Calculated properties

AgIr$_{3}$ (#123)
functional: LDA
volume per atom: 14 Å³/atom

HfWVC3 (P3m1)
functional: PET-OMAD-S (machine-learned potential)
incompressibility: 289 GPa

ZnSiN$_{2}$ (zinc silicon nitride) (#156)
functional: PBEsol
remark: doubtful
one-third of the trace of the high-frequency dielectric tensor: 5.929
direction-averaged n(0): 2.435
expt.: ZnSiN2 (Pna21): refractive index = 2.18 (film, at 676.4 nm, in the basal plane, TM guided mode, assumed to be n_y)

Cu (copper) (#225), biaxial ε$_{∥}$ = +2.25%, (001) plane
functional: PBE
density of states within about 0.2 eV of the Fermi energy: 0.305 states/eV per atom
mean magnitude of the group velocity on the Fermi surface: 10.88 10⁵ m/s
ħω_p (directional average): 8.874 eV
unscreened plasma energy in the basal plane: 8.895 eV
ħω_p,c: 8.831 eV
mean ρ$_{0}$ × λ over crystal directions: 6.849 10⁻¹⁶ Ω m²
expt.: unstrained Cu (Fm-3m): plasma energy = 9.3 eV (bulk), plasma energy = 8.76 eV (Drude fit to optical data)